## Rh thermal ALD on Rh(211) with CpRh(cod) as precursor and HCOOH as co-reactant, doses: 10 Pa for 2 s then 100 Pa for 10 s, with 5 s purges, cod: 1,5-cyclooctadiene
a mean-field microkinetic model on optB88-vdW//rev-vdW-DF2 (worse than guessing on published processes) results
remark: this model missed its lab check; every site acts as a step edge in the model; the precursor already loosens a ligand as it lands; the model has no sink for the precursor's carbon, so any that stays limits growth; self-limited growth
net growth per cycle (GPC) of Rh at 400 °C: 1.4 atoms/nm²